Simulation summary

rhombohedral Bi₂Se₃, Fe-for-Bi substitution | HSE06 hybrid DFT (remark: this method missed its lab check on levels) | emission width at 300 K (electron capture at charge 0) 0.28 eV
ScAl7N8 (space group Cm), vanadium (V, which isn't a vacancy) on Al's site, an ordered alloy, on the 2a site with 4 N neighbours at a mean 1.91 Å | HSE06 hybrid DFT (remark: this method missed its lab check on levels) | emission width at 300 K (electron capture at charge +1) 0.69 eV
Al₂MgO₄ spinel (space group Fd3̄m, No. 227), Be-for-Mg substitution | HSE06 hybrid DFT (remark: a charge may not be stable) | emission width at 300 K (electron capture at charge +1) 0.88 eV
ZrSiO4 (space group I41/amd), Bi on Si's site | HSE06 hybrid DFT (remark: this method missed its lab check on levels) | emission width at 300 K (electron capture at charge 0) 0.73 eV
HfO₄Zr (space group P2₁, No. 4), Pd-for-Hf substitution, an ordered alloy | DD-RSH-CAM | emission width at 300 K (electron capture at charge -1) 0.84 eV
zinc-blende AsB, Br-for-As substitution | HSE06 hybrid DFT | emission width at 300 K (hole capture at charge 0) 0.22 eV
α-quartz GeO₂ (space group P3₁21, No. 152), Mg-for-Ge substitution | DD-RSH-CAM | emission width at 300 K (electron capture at charge 0) 0.81 eV
cubic Al₃InP₄ (space group P4̄3m, No. 215), Zr-for-Al substitution, an ordered alloy | DD-RSH-CAM (remark: this method missed its lab check on levels) | emission width at 300 K (hole capture at charge 0) 0.22 eV
rhombohedral GaInO₄Zn (space group R3m, No. 160), Ir-for-Zn substitution | DD-RSH-CAM | emission width at 300 K (hole capture at charge +2) 0.76 eV
zinc-blende GaSb (space group F-43m), Rh on Ga's site | HSE06 hybrid DFT (remark: an unsure finite-size correction; a lower state may be missing) | emission width at 300 K (hole capture at charge -1) 0.21 eV
1T-HfS2 (space group P-3m1), Co on Hf's site | DD-RSH-CAM (remark: a charge may not be stable; this method missed its lab check on levels) | emission width at 300 K (electron capture at charge -1) 0.33 eV
cubic O₃SrTi, Re-for-Sr substitution | HSE06 hybrid DFT (remark: an unsure finite-size correction) | emission width at 300 K (electron capture at charge +5) 0.68 eV